When single Ru atom on freestanding pristine monolayer 1T-PtS2 is calculated with r2SCAN+rVV10 (remark: not checked against measurements; may not be converged; assumes that the spin changes freely), the barrier to pass through the sheet from its deepest site is 2.13 eV.
When Zn single atom on freestanding 1H-MoS2 (monolayer) with a 21.8° tilt grain boundary of 5-7 dislocation cores and S-S bonds is calculated with HSE06+rVV10 on r2SCAN+rVV10 geometries (remark: not checked against measurements; the saddle is unconfirmed), the barrier to pass through the sheet from its deepest site is 0.96 eV.
When one Mo atom on free-standing monolayer 1T-PtS2 with two S vacancies, one in each face and as close as they can be is calculated with r2SCAN+rVV10 (remark: not checked against measurements; the empty opening is metastable; assumes that the spin changes freely; leaving the opening costs more; a lower state that displaces an atom of the sheet isn't counted), the barrier to pass through the sheet from its deepest site is 1.30 eV.
When Ru single atom on pristine GaSe monolayer, free-standing is calculated with RPBE on r2SCAN+rVV10 geometries (remark: not checked against measurements), the barrier to pass through the sheet from its deepest site is 3.43 eV.
When single Ti adatom on a free-standing pristine 1H-MoTe2 monolayer is calculated with rev-vdW-DF2 on r2SCAN+rVV10 geometries (remark: not checked against measurements; assumes that the spin changes freely), the barrier to pass through the sheet from its deepest site is 3.19 eV.
We ran RPBE on r2SCAN+rVV10 geometries on single Sr atom on suspended single-layer 1T-SnS2 with one V_S in the top face (remark: not checked against measurements; the highest hop lies on one face, not in the crossing) and found that its barrier to pass through the sheet from its deepest site is 1.55 eV.